First-principles data

Compound, Symmetry, System, Method, Formation energy [eV]
Ba2ZnSi3, Fmmm, "neutral silicon vacancy defect (site 1 of 2), 24-atom cell, from the pure elements", PBEsol, 2.20
Cs2Ag2ZrS3Se, P1, "neutral interstitial oxygen atom, 36-atom cell, from the pure elements", r²SCAN, -1.01